First-principles data

r2SCAN+rVV10 predicts that GeTe3I2 (P-3m1) has a magnetization M of 0.0 Bohr magnetons per atom.

r2SCAN+rVV10 predicts that Li4AgCl5 (R-3m) has an average volume per atom of 17 Å³ per atom.

r2SCAN+rVV10 predicts that intermetallic La$_{7}$Lu (P6$_{3}$/mmc, No. 194) has a formation enthalpy of 0.0 eV atom⁻¹.

PBEsol, with the gap widened to HSE06's gives the potassium lithium telluride KLiTe (P4/nmm, No. 129) (carriers: electrons) a high-frequency dielectric constant with the band gap corrected to the HSE06 value of 4.1 and a static permittivity ε$_{s}$ (HSE06-corrected band gap) of 8.2.

r2SCAN, for the best-conducting or the mean polarisation predicts that NaNb4O6 (P4/mmm) has a lowest plasmon energy for the most conductive or the average polarisation of 12.72 eV.

rev-vdW-DF2 predicts that the cesium mercury palladium bromide Cs$_{2}$HgPdBr$_{6}$ (I4/mmm, No. 139) has a crystal density of 5.20 g/cc.

r2SCAN+rVV10, for the best-conducting or the mean polarisation predicts that half-Heusler MgNiBi (F-43m) (remark: above a zero of ε1 at 1.97 eV that is too damped to count) has a lowest plasmon energy for the most conductive or the average polarisation of 14.46 eV.

r2SCAN+rVV10 predicts that potassium peroxide (P$\bar{6}$2m, No. 189) has a magnetization M of 0.0 Bohr magnetons per atom.